First-principles data

With r2SCAN meta-GGA, we obtain for tetragonal TbNi2Ge2 in I4/mmm (remark: 4f moments left out) a magnetic moment per atom of 0.00 μB per atom.
With anisotropic Eliashberg theory in PBEsol, we obtain for RaPd$_{2}$P in P4/nmm an anisotropic Eliashberg T$_{c}$ of 1.4 K.
With r²SCAN+rVV10, we obtain for Y3Sn2Ge3 in Cmcm a magnetic moment per atom of 0.00 μB per atom.
With a calculation of effective masses (r²SCAN on HSE06's structure, without spin-orbit coupling), we obtain for KLiO in P4/nmm an average hole effective mass of 2.79 m_e, an electron DOS mass of 0.55 m_e, a minimum directional electron effective mass of 0.45 m_e, a maximum directional electron effective mass of 0.64 m_e, a splitting between the lowest and next conduction bands at the conduction band minimum of 1.31 eV and a hole density-of-states effective mass of 6.39 m_e.